{"compound": "bare (111) face of Cu2O", "system": "surface O atom (bonded to N of the adsorbate; 2.6 Å above the adsorbate-free surface's top heavy atom) beside reacted NF3 (split into NO (with O from the slab, with no bond to the surface) and 3 × F (on Cu)), surface coverage 0.81 nm⁻²", "method": "r2SCAN+rVV10", "remark": "another termination may be more stable; the surface is metastable, as it has a lower form; includes a rearrangement of the slab; other products may be lower", "surface–adsorbate O–N bond length [Å]": 1.09}